{"compound": "delafossite CuInO2", "system": "(11-20) surface, 9.9 Å thick", "method": "r²SCANh", "calculated smallest direct gap [eV]": 1.221}
{"compound": "D022 NbAl3", "method": "PET-MAD-S 1.6 (machine-learned potential)", "volume [Å^3/atom]": 16}